Simulation summary

SrRuP (P4/nmm) by DFT-PBEsol => volume 23.4 Å³ per atom
MgHgZn6S4Se4 (Fmm2) by hybrid DFT (HSE06) => mean electron effective mass 0.17 electron masses
Mo₈VNbSi₆ (C2), neutral Nb_Mo, 32-atom simulation cell, with respect to the elemental phases by TM (remark: doubtful: it includes the strain energy of another functional's geometry) => formation energy -0.47 eV
Cs5Nb2S4Cl9 (Immm) by HISS => calculated widest gap near the Fermi level 3.341 eV, calculated gap between filled and empty levels 3.341 eV
Fe2PdAl2B2 (Cmmm), neutral B vacancy, 35-atom cell by DFT-PBEsol => density of states within about 0.4 eV of the Fermi level 0.465 states/eV per atom, spin polarisation near the Fermi level 0.12 %, largest spin moment on one atom 1.019 μB
scandium orthoaluminate perovskite (Pnma), Br_O (site 1 of 2), substituted fraction x = 1/24 by DD-RSH-CAM (remark: doubtful: the cell, or its vacuum, may be too small for this result) => calculated widest gap near the Fermi level 4.783 eV, calculated gap between filled and empty levels 2.939 eV, largest spin moment on one atom 0.329 μB
Zn₂Pd₆B (111) surface (Fm3̄m), film 9.1 angstroms in thickness by DFT (r2SCAN) => surface energy 1.41 J/m²
Ni₂PtCo (100) surface (I4̄m2), film 5.4 angstroms in thickness by HISS (remark: doubtful: the cells may be in different spin or electronic states, so their differences needn't come from the stated change) => density of states within about 0.2 eV of the Fermi level 0.263 states/eV per atom, spin polarisation near the Fermi level -33.68 %, largest spin moment on one atom 2.425 μB